DFT results

tetragonal Fe₂CoGe (space group P4/mmm), +1% biaxial strain in the (100) plane, other dimensions held by HISS → computed band-gap energy 0.0 eV
tetragonal RbNa₂BN₂ (space group I4/mmm) by MS1 → computed band-gap energy 2.5 eV
trigonal BeZn₂S₂Se (space group P3m1) by GW (G0W0 from HSE06) → computed band-gap energy 3.7 eV
cubic Zn₄OTe₃ (space group P4̄3m), +3% biaxial strain in the (001) plane, other dimensions held by optB88-vdW → computed band-gap energy 0.0 eV
2H-SiC (space group P6₃mc), +1.6% uniaxial strain along [1-100], other dimensions held by hybrid DFT (HSE06) → computed band-gap energy 3.3 eV [lab value: unstrained SiC (2H, P63mc): band gap 3.3 eV]
monoclinic HPbSeBr (space group C2/m) by MVS → computed band-gap energy 2.4 eV
Hf3ScN (space group Cmcm) by HSE12 → computed band-gap energy 0.0 eV
α-B (space group R3̄m), +2.25% uniaxial strain along [11-20] by hybrid DFT (HSE06) → computed band-gap energy 2.2 eV [lab value: unstrained B (phase not stated): band gap 1.6 eV]